compound	system	method	remark	BE(W 4f7/2) relative to the Fermi edge with single-line experimental calibration [eV]	XPS chemical shift of W 4f7/2 from the substrate component [eV]	ΔBE_initial(W 4f7/2) vs. substrate peak [eV]	final-state (screening) contribution to the W 4f7/2 binding energy shift from the substrate line [eV]
bare W(110)	surface W atom (bonded to 10 W, and to O of the adsorbate; 0.1 Å above the adsorbate-free surface's top heavy atom; one of 3 alike) beside intact adsorbed Si(OEt)4, coverage 0.88 per nm²	r2SCAN ΔSCF on r2SCAN+rVV10 geometries	its lab check passed, but had no case like this; partly dissociated, with a bond stretched by over 18%; at best metastable, as a reacted form is lower	31.34	-0.05	0.13	-0.18